{"compound": "Sr2YScAu4Zn4", "space_group": "C2/m", "method": "GGA-PBEsol", "Y–neighbour distance averaged over the 12 closest atoms [Å]": 3.011, "Sc–neighbour distance averaged over the 12 closest atoms [Å]": 2.974}